First-principles data

C1 Mo1 Nb1 Ru1(11-20) in P-6m2, film 6.0 angstroms in thickness | HSE | electronic DOS in a window of about ±0.2 eV centered on the Fermi energy 0.453 states/eV per atom
LaIr4B4 in P42/n, (001) surface, 5.9 Å film | r²SCAN | electronic DOS in a window of about ±0.2 eV centered on the Fermi energy 0.421 states/eV per atom
Hf2TiGe2 in P4/mbm, (101) surface, 9.8 Å film | r²SCAN | electronic DOS in a window of about ±0.2 eV centered on the Fermi energy 0.870 states/eV per atom
PtCuAl in P-3m1, (11-20) surface, 8.5 Å film | vdW-DF2 | electronic DOS in a window of about ±0.2 eV centered on the Fermi energy 0.358 states/eV per atom
Ca1 Ga2 Pt1 Rh1(100) in P4/nmm, film 4.2 angstroms in thickness | r2SCAN+rVV10 (remark: doubtful) | electronic DOS in a window of about ±0.2 eV centered on the Fermi energy 0.575 states/eV per atom
P1 Pd1 Ru1(110) in F-43m, film 9.8 angstroms in thickness | SCAN+rVV10 | electronic DOS in a window of about ±0.2 eV centered on the Fermi energy 0.494 states/eV per atom
Al1 Ir1 Mo1, (001)-oriented film, t_film ≈ 11 Å, surface ∥ parent {10-10}_hex, Ge replacing the outermost Al | HSE | electronic DOS in a window of about ±0.2 eV centered on the Fermi energy 0.334 states/eV per atom
Ba2 Ca1 Sr1(110) in P4mm, film 6.8 angstroms in thickness | r2SCAN+D3(BJ)-ATM+SOC (remark: doubtful) | electronic DOS in a window of about ±0.2 eV centered on the Fermi energy 1.498 states/eV per atom
Cu4 Y1 Zn2(100) in I4/mmm, film 15.9 angstroms in thickness | GGA-PBEsol | electronic DOS in a window of about ±0.2 eV centered on the Fermi energy 0.406 states/eV per atom
Ni1 Se1 in P-3m1, freestanding sheet, 4L | BEEF-vdW | electronic DOS in a window of about ±0.2 eV centered on the Fermi energy 0.970 states/eV per atom
La2 Mg1 Y1 in P4mm | r²SCAN | electronic DOS in a window of about ±0.2 eV centered on the Fermi energy 1.257 states/eV per atom | mean Fermi velocity ⟨v_F⟩ 2.905 10⁵ m/s
Mg2AuAg in Fm-3m, (110) surface, 9.2 Å film | GGA-PBEsol | electronic DOS in a window of about ±0.2 eV centered on the Fermi energy 0.346 states/eV per atom
L12 CrPt3(311), film 3.5 angstroms in thickness | HISS | electronic DOS in a window of about ±0.2 eV centered on the Fermi energy 0.379 states/eV per atom | spin polarization around the Fermi energy 34.08 %
Nb2Ru3In in P4/mmm, (110) surface, 9.0 Å film | HISS | electronic DOS in a window of about ±0.2 eV centered on the Fermi energy 0.352 states/eV per atom
Pd1 Sb1 Sr1(100) in I4_1md, film 11.2 angstroms in thickness | DFT-LDA | electronic DOS in a window of about ±0.2 eV centered on the Fermi energy 0.524 states/eV per atom
Hf1 Sb1 Te1(100) in Immm, film 7.7 angstroms in thickness | HSE | electronic DOS in a window of about ±0.2 eV centered on the Fermi energy 0.263 states/eV per atom